compound	system	functional	remark	titanium–nitrogen bond length [Å]	length of the Ti-O bond to the substrate [Å]	z coordinate relative to the highest non-hydrogen atom of the slab without adsorbate [Å]
Si0.5Ge0.5(100), with OH on each dimer's Si and H on its Ge, on alternate sides of the row	Ti atom (in C6H18N3Ti; bonded to 3 N, and to O of the surface) of the adsorbed product of the step O-H* + Ti(NMe2)4 → O-Ti(NMe2)3* + HNMe2, coverage 0.82 per nm²	r2SCAN+rVV10	one random arrangement of the alloy; the product may have lower forms	1.89	1.87	1.8